Simulation summary

rev-vdW-DF2 gives a neutral Mg interstitial in MgSn2O3 in Pmmn (24-atom cell, from the pure elements) (remark: doubtful: it includes the strain energy of another functional's geometry) a defect formation energy of -0.81 eV.